Simulation summary

compound	symmetry	theory	result
Hg$_3$S$_2$Se	R3m	DFT-PBEsol	atomic volume 26.5 Å^3/atom
titanium cobalt palladium silicide Ti$_3$Co$_2$PdSi$_3$	Amm2	MS0	DOS near E$_F$ (about ±0.2 eV) 0.653 states/eV per atom